1. MnSnTeO6 in P-31c: r2SCAN+U shortest Te–O bond length 1.94 Å, shortest Sn–O bond length 2.07 Å, shortest Mn–O bond length 2.25 Å
2. Fe₆GaGe in P4/mmm, No. 123: DFT-r2SCAN CIELAB lightness L* 78, CIELAB red-green coordinate a* -1, b* 1, chroma C* 1
3. strontium hydroxide iodide in Pnma, No. 62: DFT-r2SCAN I-site Vzz -3.11 ×10²¹ V/m², electric field gradient asymmetry η at the iodine nucleus 0.70, I quadrupolar coupling magnitude 51.8 MHz, highest NQR transition frequency for I 14.4 MHz
4. niobium triselenide in P2₁/m, No. 11: r2SCAN+rVV10 avg. Bader charge (Nb) 1.68 e, avg. Bader charge (Se) -0.56 e
5. LaMgGe in P4/nmm, No. 129: DFT-r2SCAN modulus of rigidity 42.5 GPa, Young's modulus E 103 GPa, Poisson ratio (ν) 0.21, D_calc 5.26 g cm⁻³, bulk modulus 59.7 GPa, universal anisotropy factor AU 0.14
6. BaMgPt2Zn in I-4m2: DFT-r2SCAN Drude plasma frequency 3.93 eV, RMS Fermi velocity 6.18 ×10⁵ m/s, ρ·λ 21.3 ×10⁻¹⁶ Ω m², plasma frequency along the direction where it is lowest 3.90 eV, highest plasma frequency ωp in any direction 3.98 eV, ρλ along the most favorable axis 20.2 ×10⁻¹⁶ Ω m²
7. chromium(II) hydride in I4/mmm, No. 139: DFT-r2SCAN occupation n_3d per Cr atom 5.1, occupied Cr 3d band centre relative to EF -2.65 eV, occupation n_1s per H atom 1.2, occupied H 1s band centre relative to EF -6.91 eV
8. SrFePoO₆ in C2, No. 5: r2SCAN+U shifted to the HSE06 gap long-wavelength limit of the optical refractive index n∞ 2.21, high-frequency dielectric constant 4.88, 589 nm refractive index 2.52, Δn(λ → ∞) 0.364, Δn at 589 nm 0.600, E_onset (direct absorption, α = 1/μm) 1.98 eV
9. TlGaBr4 in P21/c: DFT-HSE06 calculated Eg (direct) 4.69 eV, calculated E_gap with SO coupling 4.45 eV, calculated lowest direct energy gap with spin–orbit effects 4.55 eV
10. SrRhSn5 in P4/mmm: DFT-r2SCAN modulus of rigidity 31.3 GPa, Young's modulus E 80.7 GPa, Poisson ratio (ν) 0.29, D_calc 7.39 g cm⁻³, bulk modulus 63.8 GPa, universal anisotropy factor AU 0.05
11. Ba₂GaBi₃ in Pmm2, No. 25: r2SCAN+rVV10 mean imaginary part of the interband dielectric function from 800 to 2500 nm 20
12. Tl₂TbHoSe₄ in P2/m, No. 10: r2SCAN+rVV10 enthalpy of formation -1.61 eV/atom
13. Pd2InTe in P21/c: DFT-r2SCAN occupation n_5s per Te atom 1.8, occupied Te 5s band centre relative to EF -11.85 eV, occupation n_5p per Te atom 4.1, occupied Te 5p band centre relative to EF -3.66 eV
14. NbW₁₄Mo in Cmmm, No. 65: DFT-r2SCAN enthalpy of formation -0.02 eV/atom
15. C5H6ClN3 in P21/c: r2SCAN+rVV10 me* (DOS) 4.2 mₑ, effective density of states at the conduction band edge at room temperature 2.2e+20 cm^-3, energy separation to the next conduction band 0.00 eV, hole eff. mass 7.1 mₑ, valence band DOS mass 8.2 mₑ, effective valence band density of states (300 K) 5.9e+20 cm^-3
16. C12H16N6O20Zn in P-1: r2SCAN+rVV10 enthalpy of formation -0.51 eV/atom